DFT results

Within r2SCAN meta-GGA, the (10-10) surface plane of TiMoSi (titanium molybdenum silicide) (P-62m, #189) (slab thickness = 11.9 Å) is found to have a WF of 4.3 eV.

The (010) surface of Rb2HOBr (P21/m) (11.0 Å film) was studied in r²SCAN+rVV10, where its calculated minimum direct energy gap equals 3.553 eV.

Substitutional silicon on the nitrogen site (Si(N)) (next to 4 In and 2 Sc) in YSc2In3N6 (yttrium scandium indium nitride) (Pmmm, #47) (1/24 substitution) was studied in DFT (PBEsol), where its total magnetic moment per cell equals 0.926 μ_B and its maximum local spin moment equals 0.282 μ_B.

The (100) surface of RbK2OsO4 (I-4m2) (15.8 Å film) was studied in r²SCAN+rVV10, where its maximum local spin moment equals 0.464 μ_B.

Cd2Mg2S3Se (Cm, #8) was studied in PET-OMat-S (machine-learned potential), where its bulk modulus K equals 51 GPa.

La2Cu2O5 (lanthanum copper oxide) (C2/m, #12) was studied in MACE-MPA-0 (machine-learned potential), where its Hill shear modulus equals 49.13 GPa, its Hill Young's modulus E_H equals 128.9 GPa, its Voigt-Reuss-Hill Poisson ratio ν_VRH equals 0.312, its polycrystalline longitudinal elastic wave velocity v_l equals 5.367 km/s, its transverse elastic wave velocity in the polycrystal equals 2.805 km/s and its Debye temperature Θ_D from the average sound velocity equals 384.7 K.

The (100) surface plane of ordered Ga0.6Al0.4P (Imm2, #44) (slab thickness = 7.7 Å) was studied in PBEsol+D3(BJ), where its surface energy γ equals 1.2 J m⁻².

Within r2SCAN meta-GGA, ordered In0.75Ga0.25P (I-42m, #121) is found to have a volume of 24 Å³ per atom.

Within HSE06 hybrid DFT, a thin film exposing the (11-20) face of NiSnBi intermetallic (film thickness ~8 Å, plane indexed on the ordered lattice, In replacing the outermost Sn atoms) is found to have a WF of 4.4 eV.

Substitutional yttrium on the hafnium site (Y(Hf)) in half-Heusler RhHfAs (1/8 substitution) was studied in DFT-LDA, where its calculated width of the largest electronic gap close to E_F equals 0.537 eV and its calculated E_LUMO − E_HOMO equals 0.000 eV.

Mn3ZnC (Pm-3m) was studied in PBEsol+DMFT, where its largest persistent d-electron local moment in the paramagnet equals 2.675 μ_B and its maximum short-time (τ = 0) d-shell moment equals 3.074 μ_B.

A neutral Se-on-In antisite in Ta2InSe2S2 (Cm) (35-atom cell, from the pure elements) was studied in vdW-DF-C09 (remark: doubtful: it includes the strain energy of another functional's geometry), where its formation energy E_f equals 0.9 eV.